| compound | symmetry | system | functional | remark | result | measured |
|---|---|---|---|---|---|---|
| CuScY | I4mm, tetragonal | with the lattice vectors of YScAg | r²SCAN | - | total magnetic moment per atom 0.00 μ_B/atom | - |
| PtAg5 | Cmmm | - | N12 | - | theoretical bandgap 0.00 eV | - |
| Al2ZnAgSr | Imm2, orthorhombic | - | BLYP | doubtful: it includes the strain energy of another functional's geometry | enthalpy of formation -0.32 eV/atom | - |
| BiMgLi | P6_3mc, hexagonal | - | PET-OMAD-S+D3(BJ) (machine-learned potential) | - | minimum optical phonon frequency ω_min at the Γ point (imaginary modes negative) 45.75 cm-1 | - |
| AlTiO3 | R-3, rhombohedral | - | PBEsol | - | minimum optical phonon frequency ω_min at the Γ point (imaginary modes negative) 56.24 cm-1 | - |
| MoNbGe4 | C2/m, monoclinic | - | PBEsol | - | atomic volume 15.4 Å^3/atom | - |
| AlAg2BSe4 | I-4, tetragonal | - | PET-OMAD-S (machine-learned potential) | - | G_VRH 17.07 GPa; Young's modulus (Voigt–Reuss–Hill average) 47.30 GPa; elastic stiffness coefficient c11 92.14 GPa; elastic stiffness coefficient c12 62.04 GPa; elastic stiffness coefficient c13 58.03 GPa; elastic stiffness coefficient c33 82.32 GPa | - |
| Cr2V | Fd-3m, cubic | - | HSEsol | - | atomic volume 11.8 Å^3/atom | - |
| CaGeF6 | Fm-3m, cubic | with the lattice vectors of CaTiF6 | TASK | - | theoretical bandgap 8.73 eV | - |
| Al4HgSb4S | R3m, rhombohedral | - | PBEsol | - | enthalpy of formation -0.18 eV/atom | - |
| CuCoRuTi3 | P4mm, tetragonal | - | HSE06 | - | theoretical bandgap 0.00 eV | - |
| Mg2ZnCdSe4 | Cm | - | PBEsol | - | minimum optical phonon frequency ω_min at the Γ point (imaginary modes negative) 42.37 cm-1; mean electronic dielectric constant ε∞ 5.964; orientationally averaged refractive index in the long-wavelength limit 2.442 | - |
| AuCuGa2O4 | P-6m2 | on the lattice of AgCuGa2O4 | PBEsol | without LO-TO splitting | highest-frequency Γ mode without LO–TO splitting 724 cm-1 | - |
| AlAgSe2O8 | C2/m, monoclinic | - | r²SCAN | - | ρ 4.489 g cm⁻³; average nearest-neighbor distance 1.723 Å; a 8.099 Å; lattice parameter b 5.315 Å; β (conventional cell) 92.18 °; mean distance d_avg of the 6 nearest atoms from the Al site 1.897 Å | - |
| Na2AlGaS4 | I-4 | - | PBEsol | - | atomic volume 22.4 Å^3/atom | - |
| Ga2Ru3Mn | P-3m1, trigonal | - | r²SCAN | - | minimum optical phonon frequency ω_min at the Γ point (imaginary modes negative) 146.3 cm-1 | - |
| ZrHf2Te3S2Se | Cm, monoclinic | - | r2SCAN+D3(BJ) | - | atomic volume 27.9 Å^3/atom | - |
| Be4MgS2Se3 | Imm2, orthorhombic | with the lattice vectors of CdBe4S2Se3 | r2SCAN+D4 | - | theoretical smallest valence-to-conduction band gap at the same k-point 3.105 eV | - |
| AuRuF6 | R-3, rhombohedral | - | PBEsol | not the ground state | minimum optical phonon frequency ω_min at the Γ point (imaginary modes negative) 71.20 cm-1 | - |
| CaBa4Se3S2 | Cm | - | PET-OMat-S (machine-learned potential) | without LO-TO splitting | highest-frequency Γ mode without LO–TO splitting 209 cm-1 | - |
| litharge (PbO) | - | - | rVV10 | - | theoretical bandgap 1.20 eV | band gap = 1.9 eV (litharge (α, tetragonal)) |
| MnVF6 | R-3 | - | r²SCAN | doubtful: two programs disagree under PBEsol | a 5.040 Å; c 13.64 Å | - |
| Sn4Ag | I4/mmm, tetragonal | - | vdW-DF-cx | doubtful | D(E) averaged from about 0.2 eV below to about 0.2 eV above EF 0.471 states/eV per atom | - |
| Y2AsN | P4/mmm, tetragonal | external pressure of 5 GPa | LDA | without LO-TO splitting | highest-frequency Γ mode without LO–TO splitting 321 cm-1 | - |